First-principles data

* TlCuZrTe2Se in Cmcm: r2SCAN+rVV10 Cu–Se nearest-neighbor distance 2.44 Å, Cu–Te nearest-neighbor distance 2.58 Å, Zr–Se nearest-neighbor distance 2.74 Å, Tl–Se nearest-neighbor distance 3.31 Å
* InV2O6 in C2: r2SCAN+U average atomic basin volume of indium from Bader analysis 11.6 Å³, average atomic basin volume of vanadium from Bader analysis 6.4 Å³, average atomic basin volume of oxygen from Bader analysis 12.1 Å³
* C6H10CoO6 in C2/c: hybrid DFT (HSE06) size of the largest magnetic moment inside any cobalt atomic sphere 2.65 Bohr magnetons
* RuAs4 in P21/c: DFT (r2SCAN) m*_h (13° off [10−1]) 0.39 mₑ, hole effective mass along the b axis 0.47 mₑ, m*_h (10° off [101]) 0.94 mₑ
* Sr3CaRh in Ima2: DFT (r2SCAN) g(E_F) 0.58 per eV per atom
* barium selenite in P21/m: DFT (r2SCAN) mean atomic volume 17.5 Å^3/atom
* Ti2Mn3Si in P63/mmc: DFT (r2SCAN) (remark: metallic, and in good metals electrons carry most of the heat) K/G 1.02, longitudinal elastic wave velocity (v_l) 6.46 km s⁻¹, shear sound velocity 4.21 km s⁻¹, Debye-averaged speed of sound 4.61 km s⁻¹, Debye characteristic temperature 577 K, amorphous limit of the lattice thermal conductivity 1.5 W/mK
* Pd14PtIn in Amm2: DFT (r2SCAN) product of resistivity and electron mean free path along the least favourable axis 14.2 ×10⁻¹⁶ Ω m², spin polarization of the current 17 %
* AcCr3(BO3)4 in R32: r2SCAN+U average QTAIM charge of Cr 1.96 e, average QTAIM charge of Ac 2.36 e, average QTAIM charge of B 2.42 e, average QTAIM charge of O -1.49 e
* SrAu2BiSb in P21/m: r2SCAN+rVV10 strontium electric field gradient (V_zz) 0.51 ×10²¹ V/m², strontium electric field gradient (EFG) asymmetry parameter 0.43, Sr quadrupolar coupling magnitude 3.74 MHz, Sr NQR frequency ν_NQR (highest line) 0.614 MHz, bismuth electric field gradient (V_zz) -40.6 ×10²¹ V/m², bismuth electric field gradient (EFG) asymmetry parameter 0.22
* Pr2ScRhO6 in P21/c: DFT (r2SCAN) (remark: 4f levels left out) convex hull distance ΔE_hull 0.0 meV per atom, density 6.89 g/cm3
* K3NaCu2F9 in P-3m1: DFT (r2SCAN) Cu quadrupolar coupling magnitude 72.5 MHz, Cu NQR frequency ν_NQR (highest line) 36.3 MHz